Simulation summary

* monoclinic ZrO2 (P21/c), N on O's site next to Si on Zr's site, charge +2, spin 1/2, on the O site with 3 Zr at a mean 2.09 Å, about C1 symmetry, nucleus: Zr with 6 O at 2.05 to 2.28 Å and 1 N at 2.24 Å, 2.24 Å from the atom with the most spin: HSE06 hybrid DFT quadrupole coupling eQVzz/h of ⁹¹Zr 29.3 MHz, field-gradient asymmetry η 0.76, net spin on the atom (in its Voronoi cell) -0.010 electrons, net s spin on the atom (in its PAW sphere) -0.002 electrons, net p spin on the atom (in its PAW sphere) -0.001 electrons, net d spin on the atom (in its PAW sphere) -0.008 electrons
* ZrHfO₄ (Pc, #7), platinum atom occupying a hafnium lattice site (Pt_Hf), polar orthorhombic phase, Hf and Zr in alternate (001) planes, charge -3, spin 1/2, about C1 symmetry, nucleus: Zr with 7 O at 2.02 to 2.33 Å and 1 Pt at 2.77 Å, 2.77 Å from the atom with the most spin: DD-PBE0 on HSE06 geometries (remark: not checked against measurements; this charge is never the stable one) quadrupole coupling eQVzz/h of ⁹¹Zr -34.7 MHz